compound; space group; system; functional; remark; result
Ruddlesden-Popper Sr3Ti2O7 with 2 Zr for Ti in 2 formula units; -; lowest arrangement found, stress-free, space group P21/m; r²SCAN+rVV10; "not checked against measurements; its symmetry isn't settled"; "share of O in the valence band edge 0.96; share of Ti in the conduction band edge 0.72; share of Zr in the conduction band edge 0.19; share of Sr in the conduction band edge 0.05"
clean (111) surface of platinum; -; "O atom (in MoO2; bonded to Mo; one of 2 alike) of the adsorbed product of the step MoO2Cl* → MoO2* + Cl* (earlier: MoO2Cl2 dissociates at its bond to Cl), coverage 0.94 per nm²"; r²SCAN ΔSCF on r²SCAN+rVV10 geometries; "its lab check passed, but had no case like this; the program warned about the relaxation's electronic state; the product may have lower forms"; core-level O 1s binding energy (from the Fermi level, calibrated to one measured line) 529.05 eV
gaseous MgMe2; -; name: dimethylmagnesium; binary-encounter-Bethe (BEB) theory on Hartree-Fock orbitals with an ωB97M-V threshold; not checked against measurements; "peak total electron-impact ionization cross section 9.54 Å²; electron energy at the peak of the ionization cross section 62 eV"
bare tungsten(110); -; "reaction Hf(NMe2)4 → C8H23HfN4* + H* (by C-H scission; Hf(NMe2)4 = tetrakis(dimethylamido)hafnium) at a full inhibitor layer of p-toluidine (bound by toluidine → C7H8N* + ½ H2; 2.0 per nm²), 1.48 nm² cell, gas at 10 Pa"; transition-state theory on r²SCAN+rVV10; "not checked against measurements; an unconfirmed saddle; the inhibitors move aside, over an unknown barrier; with estimated vibrations"; "log10 of the prefactor of the reaction from the adsorbed state in s⁻¹ (250 °C) 8.5; log10 of the rate constant of the reaction from the adsorbed state in s⁻¹ (250 °C) -6.9"
a-In–Ga–Zn–O with cation ratio In:Ga:Zn = 2:3:1; -; "O atom (bonded to 1 In and 2 Ga; 3.07 Å from the defect) at an O vacancy holding one H (charge -1; as H on metal; the missing O was bonded to 1 In, 2 Ga and 1 Zn; nearest metals Zn at 1.5 Å, Ga at 1.8 Å, Ga at 2.1 Å, Zn at 2.6 Å and In at 3.6 Å)"; DFT (r2SCAN); "such values missed their lab check; a learned potential made the glass; metals trap two of the electrons, and in HSE06 such forms are almost never as stable as charge +1"; "quadrupole coupling C_Q of ¹⁷O 5.33 MHz; field-gradient asymmetry η 0.82"
the gas-phase reaction SnCl3(OEt) → SnCl3(OH) + C2H4; -; -; transition-state theory on ωB97M(2)//PBE0-D3(BJ); not checked against measurements; "log10 of the high-pressure rate constant in s⁻¹ (200 °C) -12.7; log10 of the high-pressure rate constant in s⁻¹ (300 °C) -7.9; log10 of the high-pressure rate constant in s⁻¹ (400 °C) -4.6"
IGZO; P2/m; lithium–fluorine defect pair (Li_Zn–F_O), Ga and Zn ordered in rows, charge +1, spin 1/2, on the O site with 3 In and 1 Zn at a mean 2.12 Å, about Cs symmetry, nucleus: O with 2 Ga at 1.91 to 2.09 Å and 2 Zn at 1.98 to 2.02 Å, 2.69 Å from the atom with the most spin, mean of 2 alike; r²SCAN on HSE06 geometries; -; "quadrupole coupling eQVzz/h of ¹⁷O -2.12 MHz; net spin on the atom (in its Voronoi cell) 0.041 electrons"
(100) face of bare copper; -; ordered monolayer of the phosphonic acid C18H39O3P (R-PO(OH)2 → RPO3H* + ½ H2, R = octadecyl); BEEF-vdW on rev-vdW-DF2 geometries; "not checked against measurements; a small difference, which magnifies errors"; reaction energy per added molecule (on going from 3.94 to 4.51 per nm², negative if favourable) -3.7 eV
vacuum-separated ZrO2 (111) slab containing 5 cation planes and constructed from the non-centrosymmetric orthorhombic structure (space group Pca2_1); -; polar axis c, with 5 H2O taken up on each face per 46 Å² cell; r²SCAN+rVV10; not checked against measurements; "mean bond length of O bound to 3 cations (at the polarization's positive face) 2.12 Å; mean Bader charge of O bound to 3 cations (at the polarization's positive face) -1.32 e; mean bond length of O bound to 4 cations (at the polarization's positive face) 2.21 Å; mean Bader charge of O bound to 4 cations (at the polarization's positive face) -1.35 e; mean bond length of OH bound to 1 cation (at the polarization's positive face) 2.14 Å; mean Bader charge of OH bound to 1 cation (at the polarization's positive face) -0.70 e"
pseudomorphic Au on Pt(111); -; 2 monolayers; r²SCAN+rVV10; the slab's magnetism may be an artefact; "work function 5.39 eV; shortest distance from the first layer to substrate Pt 2.88 Å; Bader charge per atom of the first layer 0.04 e; magnitude of the top layer's Hirshfeld spin moment per atom 0.00 μB; top layer's d-band centre relative to the Fermi level -3.78 eV"
gaseous HfF(NH2); -; name: amidofluorohafnium; B2GP-PLYP-D3(BJ)//ωB97X-D3(BJ); not checked against measurements; anion vertical detachment energy 0.53 eV
reaction [Fe(H2O)6]²⁺ + C2H2N3⁻ ⇌ [Fe(C2H2N3)(H2O)5]⁺ + H2O in aqueous solution; -; ligand, in any protonation state: 1,2,4-triazole; ωB97M-V/SMD//B3LYP-D4 with no outer waters; "this method missed its lab check; the method's mean absolute error on like measurements is 8.1 log units"; "log10 of the binding constant at 25 °C 8.1; standard Gibbs energy of reaction at 25 °C -46.3 kJ/mol"